Computed values

When Hf$_{2}$AgCu (P4mm, #99) is calculated with r2SCAN+rVV10, the D(E) averaged from about 0.4 eV below to about 0.4 eV above E$_{F}$ is 0.485 states/eV per atom.